First-principles data

| formula | case | functional | remark | result |
|---|---|---|---|---|
| hydroxyl-covered wurtzite ZnO(0001) (bridging OH coverage 5.6 nm⁻²) | reaction MoF6 → MoF5* + F*, surface cell area 1.08 nm² | HSE06-D3(BJ)//r2SCAN+rVV10 | r2SCAN+rVV10 missed its lab check on barriers; other bonds change too; the polar slab has an unscreened field | transition-state energy relative to the separated reactants -3.28 eV |
| amorphous Si3N4 with 4.3 NH2 and 4.3 NH per nm², carrying the product of N-H* + CoCp2 → N-Co(C5H5)* + CpH | reaction Co(C5H5)* + H2 → CoH(C5H5)* + H* (with that H on an atom that held the fragment), surface cell area 1.16 nm² | optB88-vdW//r2SCAN+rVV10 | not checked against measurements; its edge-sharing tetrahedra may be unusually reactive; one patch of a glass that a learned potential made; the precursor's own reaction is doubtful; the reference surface relaxed to a lower form; the slab has a lower form | transition-state energy relative to the separated reactants 0.54 eV; reaction energy with the products still adsorbed and the surface annealed, referenced to the separated reactants -0.48 eV |
| bare cobalt(0001) | reaction Ru(tmm)(CO)3 → Ru(tmm)(CO)2* + CO* (Ru(tmm)(CO)3 = tricarbonyl(trimethylenemethane)ruthenium) at a full inhibitor layer of butylphosphonic acid (bound by BuPO3H2 → PC4H10O3* + ½ H2; 5.4 per nm²), less one molecule per cell,, surface cell area 1.47 nm² | optB88-vdW//r2SCAN+rVV10 | not checked against measurements; the inhibitors move aside, over an unknown barrier; the top may be a constrained point on the way into the layer | transition-state energy relative to the separated reactants 4.26 eV; ΔETS = ETS(with inhibitor) − ETS(without inhibitor), best site on each surface 6.49 eV |
| amorphous HfO₂ surface with an OH density of 6.7 nm⁻² | reaction O-H* + HfCp(NMe2)3 → O-Hf(C5H5)(NMe2)2* + HNMe2 (HfCp(NMe2)3 = (cyclopentadienyl)tris(dimethylamido)hafnium) at a full inhibitor layer of 1-octanethiol (bound by OctSH + OH* → C8H17S* + H2O; 4.2 per nm²), less one molecule per cell,, surface cell area 1.19 nm² | rev-vdW-DF2//r2SCAN+rVV10 | not checked against measurements; a surface atom is drawn up, over an unknown barrier; one patch of a glass that a learned potential made; the top may be a constrained point on the way into the layer | transition-state energy relative to the separated reactants 1.50 eV; ΔETS = ETS(with inhibitor) − ETS(without inhibitor), best site on each surface 2.91 eV |
| bare amorphous Al2O3 | reaction [C6H6N]* + Ru(tmm)(CO)3 → [C6H6N]Ru(tmm)(CO)2* + CO (Ru(tmm)(CO)3 = tricarbonyl(trimethylenemethane)ruthenium) at a full inhibitor layer of aniline (bound by aniline → C6H6N* + H*; 2.7 per nm²), less one molecule per cell,, 1.11 nm² cell | optB88-vdW//r2SCAN+rVV10 | not checked against measurements; from a constrained structure, not a true saddle; one patch of a glass that a learned potential made | transition-state energy relative to the separated reactants 1.46 eV; activation energy from the adsorbed state 2.65 eV |
| bare molybdenum(110) | reaction Mo(MeCp)(CO)2(NO) → O* + C8H7MoNO2* (Mo(MeCp)(CO)2(NO) = dicarbonyl(methylcyclopentadienyl)(nitrosyl)molybdenum) at a full inhibitor layer of aniline (bound by aniline → C6H6N* + ½ H2; 2.6 per nm²), surface cell area 1.54 nm² | rev-vdW-DF2//r2SCAN+rVV10 | not checked against measurements; other bonds change too; the inhibitors move aside, over an unknown barrier | transition-state energy relative to the separated reactants 0.00 eV; activation energy from the adsorbed state 0.61 eV; ΔETS = ETS(with inhibitor) − ETS(without inhibitor), best site on each surface 6.15 eV |
| bare ruthenium(0001) | reaction Ru(EtCp)2 → C14H17Ru* + H* (by C-H scission; Ru(EtCp)2 = bis(ethylcyclopentadienyl)ruthenium) at a full inhibitor layer of benzenethiol (bound by PhSH → C6H5S* + ½ H2; 1.9 per nm²), less one molecule per cell,, surface cell area 1.57 nm² | optB88-vdW//r2SCAN+rVV10 | not checked against measurements; an unconfirmed saddle; the inhibitors move aside, over an unknown barrier | transition-state energy relative to the separated reactants -1.12 eV; activation energy from the adsorbed state 0.72 eV; ΔETS = ETS(with inhibitor) − ETS(without inhibitor), best site on each surface 0.56 eV |
| bare copper(111) | reaction Cu(dmap)2 → C10H23CuN2O2* + H* (by C-H scission; Cu(dmap)2 = bis(1-dimethylamino-2-propoxo)copper), surface cell area 1.48 nm² | r2SCAN+rVV10 | this method missed its lab check on barriers | transition-state energy relative to the separated reactants -1.59 eV |
| bare Ir(111) | reaction MoF6 → MoF5* + F*, 1.02 nm² cell | rev-vdW-DF2//r2SCAN+rVV10 | r2SCAN+rVV10 missed its lab check on barriers; a higher saddle may lie on the way; the saddle may be that of another motion | transition-state energy relative to the separated reactants -0.10 eV |
| bare W(110) | reaction MoCl5 → MoCl4* + Cl* at a full inhibitor layer of pinacolborane (bound by HBpin → BC6H12O2* + ½ H2; 2.7 per nm²), 1.48 nm² cell | rev-vdW-DF2//r2SCAN+rVV10 | not checked against measurements; from a constrained structure, not a true saddle; its electronic state is in doubt; the inhibitors move aside, over an unknown barrier; the top may be a constrained point on the way into the layer | transition-state energy relative to the separated reactants -0.55 eV; ΔETS = ETS(with inhibitor) − ETS(without inhibitor), best site on each surface 5.58 eV |
| hydroxylated m-ZrO₂(1̄11), bridging OH coverage 4.5 nm⁻² | reaction O-H* + MoO2(acac)2 → O-MoO2(acac)* + Hacac (MoO2(acac)2 = bis(acetylacetonato)dioxomolybdenum), surface cell area 1.33 nm² | optB88-vdW//r2SCAN+rVV10 | r2SCAN+rVV10 missed its lab check on barriers | transition-state energy relative to the separated reactants -1.19 eV |
| bare TiN(100) | reaction Mo(CO)6 → Mo(CO)5* + CO* at a full inhibitor layer of pivalic acid (bound by tBuCOOH → C5H9O2* + ½ H2; 3.9 per nm²), less one molecule per cell,, 1.78 nm² cell | r2SCAN+rVV10 | not checked against measurements | transition-state energy relative to the separated reactants 2.20 eV; ΔETS = ETS(with inhibitor) − ETS(without inhibitor), best site on each surface 3.29 eV |
| bare cubic TaN(100), distorted | reaction Hf(NMe2)4 → C8H23HfN4* + H* (by C-H scission, on the surface's metal atoms; Hf(NMe2)4 = tetrakis(dimethylamido)hafnium), surface cell area 1.54 nm² | RPBE//r2SCAN+rVV10 | r2SCAN+rVV10 missed its lab check on barriers; a structure isn't fully relaxed; its electronic state is in doubt; the ideal slab's distortion is peculiar to this cell | transition-state energy relative to the separated reactants 0.80 eV |
| wurtzite CoO(0001) with 5.7 bridging OH per nm² (a model of native cobalt oxide) | reaction C3H9Si* + H2 → C3H10Si + H* at a full inhibitor layer of (dimethylamino)trimethylsilane (bound by SiMe3(NMe2) + H* → SiC3H9* + C2H7N; 2.8 per nm²), surface cell area 1.40 nm² | rev-vdW-DF2//r2SCAN+rVV10 | r2SCAN+rVV10 missed its lab check on layers' densities and losses; this method nearly closes the oxide's gap | transition-state energy relative to the separated reactants 1.35 eV; highest barrier measured from an on-path minimum 1.15 eV; reaction energy with the products still adsorbed, referenced to the separated reactants 0.90 eV; overall reaction energy, separated reactants to separated products 1.49 eV; ΔE_des (gaseous product) 0.60 eV |
| bare platinum(111) | reaction HfCl4 → HfCl3* + Cl* at a full inhibitor layer of pyridine (bound by pyridine → C5H4N* + ½ H2; 4.2 per nm²), less one molecule per cell,, surface cell area 1.67 nm² | optB88-vdW//r2SCAN+rVV10 | not checked against measurements; the inhibitors move aside, over an unknown barrier; the top may be a constrained point on the way into the layer | transition-state energy relative to the separated reactants -0.45 eV; ΔETS = ETS(with inhibitor) − ETS(without inhibitor), best site on each surface 0.77 eV |
| amorphous MoO3 with 4.1 OH per nm² (a model of molybdenum's native oxide), carrying the product of Ru(PhEt)(Et-chd) → Ru(PhEt)* + Et-chd | reaction Ru(PhEt)* + H2 → Ru(H2)* + PhEt, 1.46 nm² cell | optB88-vdW//r2SCAN+rVV10 | not checked against measurements; a lower path may exist; from a constrained structure, not a true saddle; its electronic state is in doubt; one patch of a glass that a learned potential made; the precursor's own reaction is doubtful | transition-state energy relative to the separated reactants 0.45 eV |
| amorphous WO3 with 4.1 OH per nm² (a model of tungsten's native oxide) | reaction MoCl5 → MoCl4* + Cl* at a full inhibitor layer of ethanol (bound by EtOH + OH* → C2H5O* + H2O; 3.4 per nm²), less one molecule per cell,, 1.46 nm² cell | optB88-vdW//r2SCAN+rVV10 | not checked against measurements; a lower path may exist; one patch of a glass that a learned potential made; the top may be a constrained point on the way into the layer | transition-state energy relative to the separated reactants -0.80 eV; activation energy from the adsorbed state 0.31 eV; ΔETS = ETS(with inhibitor) − ETS(without inhibitor), best site on each surface 0.02 eV |
| amorphous SiO₂ surface with an OH density of 4.1 nm⁻² | reaction O-[C5H10F3Si]* + Ru(EtCp)2 → O-Ru(EtCp)* + [C5H10F3Si]EtCp (Ru(EtCp)2 = bis(ethylcyclopentadienyl)ruthenium) at a full inhibitor layer of (dimethylamino)dimethyl(3,3,3-trifluoropropyl)silane (bound by SiMe2(C2H4CF3)(NMe2) + H* → SiC5H10F3* + C2H7N; 2.1 per nm²), surface cell area 1.45 nm² | ωB97M-V//r2SCAN+rVV10 | not checked against measurements; a higher saddle may lie on the way; one patch of a glass that a learned potential made; the slab has a lower form | transition-state energy relative to the separated reactants 2.68 eV; activation energy from the adsorbed state 3.62 eV |
| bare NiAl(110) | reaction HfCl4 → HfCl3* + Cl* at a full inhibitor layer of butanethiol (bound by BuSH → C4H9S* + ½ H2; 6.5 per nm²), 0.92 nm² cell | optB88-vdW//r2SCAN+rVV10 | not checked against measurements; an inhibitor lifts off the surface, over an unknown barrier; from a constrained structure, not a true saddle; includes a rearrangement of the surface; its electronic state is in doubt; the inhibitors move aside, over an unknown barrier | transition-state energy relative to the separated reactants 2.52 eV; activation energy from the adsorbed state 2.98 eV; ΔETS = ETS(with inhibitor) − ETS(without inhibitor), best site on each surface 3.51 eV |
| hydroxylated rutile SnO₂(110) with terminal and bridging OH at 4.7 and 4.7 per nm² respectively | reaction O-H* + MoCl5 → O-MoCl4* + HCl at a full inhibitor layer of (dimethylamino)trimethylsilane (bound by SiMe3(NMe2) + H* → SiC3H9* + C2H7N; 2.3 per nm²), surface cell area 1.29 nm² | r2SCAN+rVV10 | not checked against measurements; a higher saddle may lie on the way; from a constrained structure, not a true saddle; sensitive to the slab's thickness | transition-state energy relative to the separated reactants 1.46 eV; activation energy from the adsorbed state 1.86 eV; ΔETS = ETS(with inhibitor) − ETS(without inhibitor), best site on each surface 2.65 eV |
| AlN(0001), with NH2 on three in four of the top Al atoms and NH3 on the rest, carrying the product of Mo(MeCp)(CO)2(NO) → Mo(MeCp)(CO)(NO)* + CO | reaction Mo(MeCp)(CO)(NO)* + H2 → MoH(CO)(NO)* + MeCpH, surface cell area 1.00 nm² | r2SCAN+rVV10 | not checked against measurements; the polar slab has an unscreened field; the reference surface relaxed to a lower form | transition-state energy relative to the separated reactants 1.27 eV; overall reaction energy, separated reactants to separated products 1.75 eV |